First-principles data

According to r²SCAN+rVV10, potassium palladium bromide (K₂PdBr₄) [P4/mmm, no. 123] has a static dielectric constant of 5.0.
According to a calculation of effective masses (r²SCAN on HSE06+D3's structure, without spin-orbit coupling), tungsten molybdenum telluride (WMo₂Te₆) [P-6m2, no. 187] has a mean hole mass of 0.77 mₑ, a density-of-states mass of the electrons of 1.77 mₑ, an electron mass in the lightest direction of 0.52 mₑ, an electron mass in the heaviest direction of 0.64 mₑ, an electrons' distance to the next band at their edge of 0.40 eV and a density-of-states mass of the holes of 1.50 mₑ.
At the hybrid DFT (HSE06) level, Ba2SrO3 [Immm] shows a computed band gap of 3.50 eV.
At the r²SCAN+rVV10 level, intermetallic BaCa₂Bi₂ [Cmc2₁, no. 36] shows a formation energy of -1.12 eV/atom.